First-principles data

Within PBEsol, Ga5Si [P-62m] (remark: doubtful) is found to have a resistivity times mean free path, ρλ (along c) of 5.186 10⁻¹⁶ Ω m².